Task: estimate the PBEsol+SOC result for TaNdSbO [P4/nmm, tetragonal].
Answer: magnetic moment per atom 0.68 μ_B/atom

Task: estimate the r2SCANh result for RuCaO4 [I41/a, tetragonal].
Answer: magnetic moment per atom 0.00 μ_B/atom

Q: What does DFT-PBEsol give for PdCu2Co9 [Immm, orthorhombic]?
A: The magnetic moment per atom is 1.28 μ_B/atom.

Task: estimate the vdW-DF result for Ag2CoSnS4 [I-42m] (+0.8% biaxial strain in the (100) plane).
Answer: magnetic moment per atom 0.00 μ_B/atom

Task: estimate the DFT-HSE06 result for GdGeO [C2/m, monoclinic].
Answer: magnetic moment per atom 0.00 μ_B/atom

Q: What does DFT-HSE06 give for Fe5Si [Cmmm, orthorhombic]?
A: The magnetic moment per atom is 2.39 μ_B/atom.

Task: estimate the DFT-r2SCAN result for SnMnCo2 [Fm-3m, cubic].
Answer: magnetic moment per atom 1.30 μ_B/atom
Experimentally, SnMnCo2 (Fm-3m) has a saturation moment per atom of 1.27 μB.

Q: What does AM05+SOC give for barium hexafluoroiridate(IV) [R-3m, rhombohedral] (+1.5% biaxial strain in the (11-20) plane) (remark: doubtful: the run may have ended in a false, metastable or unconverged electronic or spin state)?
A: The magnetic moment per atom is 0.00 μ_B/atom.

Q: What does DFT-HSE06 give for Hf3FeRh2 [P4/mmm] (remark: doubtful: the cell isn't fully relaxed)?
A: The magnetic moment per atom is 0.30 μ_B/atom.

Task: estimate the DFT (LDA) result for Mo2Nb2Se5Te3 [P3m1, trigonal].
Answer: magnetic moment per atom 0.00 μ_B/atom

Task: estimate the DFT-PBEsol result for WMnBaO6 [P312, trigonal] (+2% uniaxial strain along [11-20]).
Answer: magnetic moment per atom 0.33 μ_B/atom

Task: estimate the DFT-HSE06 result for GaInMn6C2 [Fm-3m, cubic] (+2% uniaxial strain along [001]).
Answer: magnetic moment per atom 2.39 μ_B/atom